Calculated properties

the (001) rocksalt hafnium monocarbide surface (Fm-3m) (9.3 Å thick film) was studied in GGA-PBE, where its density of states within about 0.2 eV of the Fermi energy equals 0.140 states/eV per atom.
A (001) slab of titanium disilicide (~8 Å thick, outermost Ti replaced by Ta) was studied in DFT-LDA, where its density of states within about 0.2 eV of the Fermi energy equals 0.712 states/eV per atom.
Within GGA-PBE, an isolated sheet of monoclinic TaWSe4 (C2/m) (thickness of 2 layers) is found to have a density of states within about 0.2 eV of the Fermi energy of 0.545 states/eV per atom.
Within GGA-PBEsol, the (11-20) surface of 1H-CaAlSi (P-6m2) (6.3 Å film) is found to have a density of states within about 0.2 eV of the Fermi energy of 0.531 states/eV per atom.
Within GGA-PBEsol, monoclinic MgHg2 (C2/m) is found to have a density of states within about 0.2 eV of the Fermi energy of 0.313 states/eV per atom.
Within GGA-PBEsol, a (110) slab of ScVSi4 (≈8-Å-thick layer, indices in the ordered crystal's lattice basis) is found to have a density of states within about 0.2 eV of the Fermi energy of 0.662 states/eV per atom.
the (11-20) rhombohedral ordered In0.5Ga0.5Te surface (R-3m) (6.3 Å thick film) was studied in GGA-PBE, where its density of states within about 0.2 eV of the Fermi energy equals 0.281 states/eV per atom.
fcc elemental silver was studied in GGA-PBEsol, where its density of states within about 0.2 eV of the Fermi energy equals 0.274 states/eV per atom and its Fermi-surface average of v_F equals 13.98 10⁵ m/s.
the (010) monoclinic TiIrSi2 surface (P21/m) (8.0 Å thick film) was studied in GGA-PBE, where its density of states within about 0.2 eV of the Fermi energy equals 0.623 states/eV per atom.
the (101) tetragonal ScV4N5 surface (P4/mmm) (8.5 Å thick film) was studied in GGA-PBEsol (remark: doubtful: the cells may differ in a second way, such as a distortion that only some of them made, so their differences needn't come from the stated change), where its density of states within about 0.2 eV of the Fermi energy equals 0.628 states/eV per atom.
rhombohedral SnCdSeTe (R3m) was studied in GGA-PBEsol (remark: doubtful), where its density of states within about 0.2 eV of the Fermi energy equals 0.155 states/eV per atom.
Within r2SCAN meta-GGA, bct indium metal is found to have a density of states within about 0.2 eV of the Fermi energy of 0.430 states/eV per atom and a Fermi-surface average of v_F of 15.73 10⁵ m/s.
Within DFT-LDA, the (001) monoclinic Ni3Bi4 surface (C2/m) (16.6 Å thick film) is found to have a density of states within about 0.2 eV of the Fermi energy of 0.579 states/eV per atom.
tetragonal CoCuAl2 (P4/mmm) was studied in DFT-LDA, where its density of states within about 0.2 eV of the Fermi energy equals 0.510 states/eV per atom, its Fermi-surface average of v_F equals 4.438 10⁵ m/s and its largest single-site spin moment (m_max) equals 0.001 μB.
The (001) surface of B20 RhGe (P213) (12.1 Å film) was studied in r2SCAN meta-GGA, where its density of states within about 0.2 eV of the Fermi energy equals 0.514 states/eV per atom.
A (100) film of ScAg2 (about 7 Å thick, with Hg for the outermost Ag) was studied in GGA-PBE, where its density of states within about 0.2 eV of the Fermi energy equals 0.770 states/eV per atom.
Within PBE+D3(BJ), the (311) surface of Au (Fm-3m) (13.8 Å film) is found to have a density of states within about 0.2 eV of the Fermi energy of 0.298 states/eV per atom.
tetragonal gallium bismide (P4/nmm) was studied in BLYP, where its density of states within about 0.2 eV of the Fermi energy equals 0.338 states/eV per atom and its Fermi-surface average of v_F equals 6.213 10⁵ m/s.
Within GGA-PBE, the (010) surface of NiCuAl (Imm2) (8.3 Å film) is found to have a density of states within about 0.2 eV of the Fermi energy of 0.509 states/eV per atom.
The (110) surface of VNiSi (F-43m) (9.7 Å film) was studied in optB88-vdW (remark: doubtful), where its density of states within about 0.2 eV of the Fermi energy equals 0.809 states/eV per atom.
Within GGA-PBEsol, the (10-10) trigonal ordered Hf0.5Ti0.5N surface (P-3m1) (7.9 Å thick film) is found to have a density of states within about 0.2 eV of the Fermi energy of 0.398 states/eV per atom.
Within GGA-PBEsol, rhombohedral Mg2Sn2As3 (R3m) is found to have a density of states within about 0.2 eV of the Fermi energy of 0.324 states/eV per atom.
Within PBE+D3(BJ), an isolated sheet of rhombohedral Hg2PI (R3m) (thickness of 3 layers) is found to have a density of states within about 0.2 eV of the Fermi energy of 0.071 states/eV per atom.
Within rev-vdW-DF2, Ag2CuSn (P21/m) is found to have a density of states within about 0.2 eV of the Fermi energy of 0.247 states/eV per atom.
Within GGA-PBE, the (0001) hcp elemental iron surface (5.8 Å thick film) (remark: doubtful) is found to have a density of states within about 0.2 eV of the Fermi energy of 1.369 states/eV per atom.
A (110) slab of Au2Al (approximately 9 Å thick) was studied in GGA-PBE (remark: doubtful), where its density of states within about 0.2 eV of the Fermi energy equals 0.255 states/eV per atom.
the (110) cubic tantalum metal surface (Im-3m) (16.3 Å thick film) was studied in GGA-PBEsol, where its density of states within about 0.2 eV of the Fermi energy equals 1.277 states/eV per atom.
Within GGA-PBE, the (001) η-AuSn4 surface (Ccce) (6.6 Å thick film) is found to have a density of states within about 0.2 eV of the Fermi energy of 0.427 states/eV per atom.
An isolated sheet of monoclinic NbW2S6 (Cm) (thickness of 2 layers) was studied in r2SCAN+D3(BJ), where its density of states within about 0.2 eV of the Fermi energy equals 0.310 states/eV per atom.
Within GGA-PBE, the (110) tetragonal Au2CuSn surface (P4mm) (10.1 Å thick film) is found to have a density of states within about 0.2 eV of the Fermi energy of 0.383 states/eV per atom.
the (100) orthorhombic Cu2NiSn surface (Ama2) (4.3 Å thick film) was studied in GGA-PBE (remark: doubtful), where its density of states within about 0.2 eV of the Fermi energy equals 0.677 states/eV per atom.
the (110) B2 IrAl surface (Pm-3m) (12.7 Å thick film) was studied in PW91, where its density of states within about 0.2 eV of the Fermi energy equals 0.279 states/eV per atom.